DFT results

ωB97X-D3(BJ) predicts that gaseous ZrO (name: zirconium monoxide) (remark: a ground state's spin is unsure) has a net Hirshfeld charge on the Zr atom of 0.45 e and a net Hirshfeld charge on the O atom of -0.45 e.
rev-vdW-DF2//r2SCAN+rVV10 predicts that the reaction H2S → SH* + H* (dissociative adsorption) on unfunctionalized a-InGaZnO4 (periodic cell with a 1.16 nm² cross section) (remark: not checked against measurements; one patch of a glass that a learned potential made) has an adsorption energy prior to reaction (negative values indicate binding) of -0.99 eV, a final-state energy referenced to the separated reactants of -1.83 eV and a reaction energy (from the separated reactants to the product, at the best site found) of -2.10 eV.
r2SCAN+rVV10 gives the polar Pca2₁ phase of Hf0.5Zr0.5O2 with 12.5 cat.% Y and 12.5 cat.% Ta (σ = 0, single SQS configuration, Hf12Zr12Y4Ta4O64) (remark: not checked against measurements) an arithmetic mean of the Voigt and Reuss bulk moduli of 204 GPa and a GH of 108 GPa.
rev-vdW-DF2 predicts that Mo(N(CH3)2)4 adsorbed on Mo(110) precovered with 9.1 C per nm² (simulation cell of 1.75 nm² in the surface plane) (remark: the surface itself rearranges; the layer rearranges into a lower form than its reference; it may split as it lands; the layer has a lower arrangement that the search missed; may include a further rebuilding of the surface) has a net Bader charge of the adsorbate of -0.25 e, a change in surface work function after adsorption of -1.35 eV and a harmonic ν_max of the adsorbate of 3107 cm⁻¹.
r2SCAN+rVV10 predicts that a zero-bias MIM junction of FE Hf0.5Zr0.5O2(001) (Pca2_1) with Mo(110) on both sides (8 cation planes thick, ordered alloy, bcc Mo strained to fit the film, abrupt single-domain model, polarization counted from cubic fluorite, with W in place of all the outermost cations and 1 O added for each outermost cation at its top interface, at the top electrode) (remark: this method missed its lab check; includes any change in the interface's bonding) has an electron barrier change ΔΦn upon polarization switching (away from the electrode minus toward it) of 0.82 eV, an electron barrier for polarization away from the electrode minus that for polarization toward it, with the difference scaled to a thick film of 0.93 eV and a λ_eff of 0.075 angstrom.
PBE0-D3(BJ)//ωB97X-D3(BJ) gives the gas-phase reaction Si(CH3)3(N(CH3)2) + B(OH)(OSiH3)2 → Si(CH3)3(OB(OSiH3)2) + HN(CH3)2 (second reactant: a molecular model of boron's hydroxyl; surface modeled: silica) (remark: not checked against measurements; part of the path wasn't followed, so the barrier may be higher) a H(TS) − H(separated reactants) at 298 K on the singlet (S = 0) surface of 37.8 kJ/mol.
r2SCAN+rVV10 gives the reaction H* + H* → H2(g) (recombinative desorption) at two neighbouring top atoms (Ga-H and Ga-H) on H-covered GaN(0001), with one Al atom in the nearest like top site that isn't bonded to the site (H-covered to 0.75 monolayer, 1.05 nm² periodic surface cell) (remark: not checked against measurements) an energy of reaction to the separated products of 2.40 eV, a pre-desorption reaction energy (to adsorbed products) of 2.16 eV and an energy required to desorb the gaseous product of 0.23 eV.
r2SCAN+rVV10 predicts that a Cl atom (bonded to Zn, and to Cu of the surface; one of 2 alike) of intact adsorbed ZnCl2 on bare Cu(111) (coverage 1.14 per nm²) (remark: at best metastable, as a reacted form is lower) has a bonded Cl–Zn distance of 2.30 angstrom, a d(Cl–Cu_surf) of 2.42 angstrom and a perpendicular height above the outermost heavy atom of the adsorbate-free substrate of 2.5 angstrom.
ωB97X-D3(BJ) predicts that gaseous Ru(allyl)I⁺ (doublet, cation of: (allyl)iodoruthenium) (remark: a ground state's spin is unsure) has a net Hirshfeld charge on the Ru atom of 0.61 e, a Hirshfeld charge of the allyl group of 0.28 e, a net Hirshfeld charge on the I atom of 0.11 e, a Hirshfeld spin population on the Ru atom of 0.92, a Hirshfeld spin population on the allyl ligand of -0.02 and a Hirshfeld spin population on the I atom of 0.11.
ωB97M-V//ωB97X-D3(BJ) predicts that gaseous iPrCpH (name: 1-isopropylcyclopentadiene) has a change in cation energy upon geometry optimization from the neutral structure of -0.22 eV.
optB88-vdW//r2SCAN+rVV10 gives the reaction Si-H* + Si2H6 → Si-SiH3* + SiH4 on Si(110) covered by a monolayer of hydrogen (one atom bound to each uppermost Si) (lateral cell area: 1.25 nm²) (remark: r2SCAN+rVV10 missed its lab check on barriers) an ETS − EIS, with the adsorbed state as initial state (IS) of 2.44 eV and an ETS relative to the separated reactants of 2.10 eV.
r2SCAN+rVV10 predicts that GeCl4 adsorbed on Ir(111), with a quarter layer of O in fcc hollows (2×2) (coverage 0.98 per nm², reacted: split into GeCl (on Ir) and 3 × Cl (on Ir), 3 Ge-Cl bonds opened) (remark: not checked against measurements; other products may be lower) has an energy change on reactive adsorption of the gas-phase molecule (negative if exothermic) of -2.56 eV.